First-principles data

Si–C cleavage reaction Si(OH)F$_2$–CH$_3$ + 2 HF in water (cluster model of low-k OSG), explicit solvation by 3 extra waters, 1 molar etchant in preassociated form, associative channel
functional: DLPNO-CCSD(T)/CBS//B3LYP-D4 plus ωB97M-V/SMD solvation
remark: this method missed its lab check; B3LYP-D4 and ωB97M-V disagree, so the saddle may be misplaced
activation free energy at 25 °C (largest rise from the reactants or any earlier minimum): 147.7 kJ/mol
per-bond log10 TST rate (rate in s⁻¹) for 1 M preassociated etchant at T = 25 °C: -13.1

aqueous-phase rupture of the Ge–O linkage in Ge(OH)$_3$-OSiH$_3$, a cluster mimicking the oxide on SiGe, by the OH⁻ anion, microsolvated by 4 extra waters, 1 mol/L etchant, associative route
functional: LC-ωPBE-D3(BJ)/SMD//B3LYP-D4
remark: this method missed its lab check
activation free energy at 25 °C (largest rise from the reactants or any earlier minimum): 27.1 kJ/mol
per-bond log10 TST rate (rate in s⁻¹) for 1 M etchant at T = 25 °C: 8.0

reaction of the HF$_2$⁻ anion with Si(GeH$_3$)(SiH$_3$)(OH)–GeH$_3$ (model compound for SiGe) that cleaves the Si–Ge linkage in water, microsolvated by 3 extra waters, 1 mol/L etchant, associative route
functional: ωB97M-V/C-PCM//B3LYP-D4
remark: this method missed its lab check; ωB97M-V's barriers for Ge and SiGe are far above those from measured etch rates
activation free energy at 25 °C (largest rise from the reactants or any earlier minimum): 55.4 kJ/mol
per-bond log10 TST rate (rate in s⁻¹) for 1 M etchant at T = 25 °C: 3.1

HF-assisted hydrolysis of the Ge–F bond of [GeF$_4$-F]⁻ in aqueous solution, microsolvated by 3 extra waters, 1 mol/L etchant, associative route
functional: ωB97M-V/SMD//B3LYP-D4
remark: this method missed its lab check
activation free energy at 25 °C (largest rise from the reactants or any earlier minimum, on or off the pathway): 73.8 kJ/mol
per-bond log10 TST rate (rate in s⁻¹) for 1 M etchant at T = 25 °C: -0.1

the aqueous cleavage of the Si-H bond of SiF3-H by F⁻ with NH4⁺, 3 further explicit waters, etchant at 1 mol/L, its parts already together, an alternative to the lowest path found, associative path
functional: ωB97M-V/SMD//B3LYP-D4
remark: this method missed its lab check; rough, as a constrained structure stands in for a saddle
activation free energy at 25 °C (largest rise from the reactants or any earlier minimum): 70.3 kJ/mol

Si(SiH$_3$)$_3$-SiH$_3$ + CH3CO3H + HF in water, oxidation at the Si-Si bond (cluster model of silicon), cluster + 3 explicit waters, 1 mol dm⁻³ etchant as a preassociated complex, competing non-lowest path, single-step oxidation
functional: r2SCAN-D4/SMD//B3LYP-D4
remark: this method missed its lab check; a structure keeps a stray imaginary mode
activation free energy at 25 °C (largest rise from the reactants or any earlier minimum): 85.5 kJ/mol

Si–Si bond cleavage by water in the Si cluster model SiF$_3$-SiH(SiH$_3$)$_2$ in the aqueous phase, associative mechanism, in pure water, 3 extra water molecules treated explicitly
functional: LC-ωPBE-D3(BJ)/SMD//B3LYP-D4
remark: this method missed its lab check
activation free energy at 25 °C (largest rise from the reactants or any earlier minimum): 92.8 kJ/mol
common logarithm of the transition-state theory (TST) rate per bond per second in pure water at 25 °C: -3.5

the aqueous cleavage of the Si-Cl bond of Si(SiH3)3-Cl (a cluster model of silicon after a halogen's etch) by HF, 1 further explicit water, etchant at 1 mol/L, associative path
functional: r2SCAN-D4/SMD//B3LYP-D4
remark: this method missed its lab check
activation free energy at 25 °C (largest rise from the reactants or any earlier minimum): 45.6 kJ/mol
per-bond log10 TST rate (rate in s⁻¹) for 1 M etchant at T = 25 °C: 4.8

aqueous etch step in which F⁻ breaks the Si-O bond of Si(OH)$_3$-OH, 4 extra explicit H2O, [etchant] = 1 M, associative alternative to the lowest pathway found
functional: LC-ωPBE-D3(BJ)/SMD//B3LYP-D4
remark: this method missed its lab check
activation free energy at 25 °C (largest rise from the reactants or any earlier minimum): 77.7 kJ/mol

aqueous Si-Si bond oxidation reaction SiH$_2$(OH)-SiH$_3$ + H$_2$SO$_5$ (cluster model of silicon), stepwise oxidation by 1 molar preassociated etchant with 3 added explicit waters
functional: ωB97M-V/C-PCM//B3LYP-D4
remark: this method missed its lab check
activation free energy at 25 °C (largest rise from the reactants or any earlier minimum): 97.4 kJ/mol
per-bond log10 TST rate (rate in s⁻¹) for 1 M preassociated etchant at T = 25 °C: -4.3

the aqueous cleavage of the Si-C bond of Si(OH)2-CH2 in the ring Si(OH)2CH2(SiH2CH2) (a cluster model of SiC or SiCO) by water, 3 further explicit waters, in pure water, an alternative to the lowest path found, associative path
functional: r2SCAN-D4/SMD//B3LYP-D4
remark: this method missed its lab check
activation free energy at 25 °C (largest rise from the reactants or any earlier minimum): 114.7 kJ/mol

aqueous cleavage of the Si-O bond of Si(OH)2F-OH by HO2⁻ (keeping its O-O bond), microsolvated by 3 extra waters, 1 mol/L etchant, associative route
functional: PBE0-D3(BJ)/SMD//B3LYP-D4
remark: this method missed its lab check
activation free energy at 25 °C (largest rise from the reactants or any earlier minimum): 60.9 kJ/mol
per-bond log10 TST rate (rate in s⁻¹) for 1 M etchant at T = 25 °C: 2.1

aqueous-phase H$_2$O$_2$ oxidation of the Si-Si bond in a Si(OH)$_3$-Si(GeH$_3$)$_3$ cluster representing SiGe, reactants plus 3 explicit H2O, etchant conc. 1 M, multistep oxidative route
functional: LC-ωPBE-D3(BJ)/SMD//B3LYP-D4
remark: this method missed its lab check
activation free energy at 25 °C (largest rise from the reactants or any earlier minimum): 118.7 kJ/mol
per-bond log10 TST rate (rate in s⁻¹) for 1 M etchant at T = 25 °C: -8.0

aqueous oxidation of the Ge-H bond of Ge(GeH3)3-H (a cluster model of germanium) by peracetic acid with HF, one-step oxidation by 1 molar preassociated etchant with 3 added explicit waters
functional: r2SCAN-D4/SMD//B3LYP-D4
remark: this method missed its lab check; B3LYP-D4 and ωB97M-V disagree, so the saddle may be misplaced; ωB97M-V's barriers for Ge and SiGe are far above those from measured etch rates
activation free energy at 25 °C (largest rise from the reactants or any earlier minimum): 58.6 kJ/mol
per-bond log10 TST rate (rate in s⁻¹) for 1 M preassociated etchant at T = 25 °C: 2.5

aqueous cleavage of the Ge-Ge bond of Ge(OH)$_3$-GeH$_3$ (a cluster model of germanium) by HF with H$_3$O⁺, 3 additional explicit water molecules, 1 M preassociated etchant, alternative associative pathway, not the lowest path found
functional: ωB97M-V/SMD//B3LYP-D4
remark: this method missed its lab check; ωB97M-V's barriers for Ge and SiGe are far above those from measured etch rates
activation free energy at 25 °C (largest rise from the reactants or any earlier minimum): 179.4 kJ/mol

reaction of the HF$_2$⁻ anion with SiF$_3$–NHBH$_2$ (model compound for SiBN) that cleaves the Si–N linkage in water, microsolvated by 3 extra waters, 1 mol/L etchant, associative route
functional: ωB97M-V/SMD//B3LYP-D4
remark: this method missed its lab check; ωB97M-V's Si-N barriers are far below those from measured etch rates
activation free energy at 25 °C (largest rise from the reactants or any earlier minimum): 49.6 kJ/mol
per-bond log10 TST rate (rate in s⁻¹) for 1 M etchant at T = 25 °C: 4.1
log_10 of the per-bond second-order Eyring rate constant (M⁻¹ s⁻¹) at 25 °C in the dilute limit: 7.8